Calculated properties

Within r²SCAN with independent particles and HSE06's gap, at 150 nm, beta2-Na2ThF6 (gap: HSE06, wavelength: 150, thickness: 500) is found to have a sub-direct-gap refractive index n(150 nm) of 1.71 and a refractive-index anisotropy Δn at 150 nm (when below the direct energy gap) of 0.007.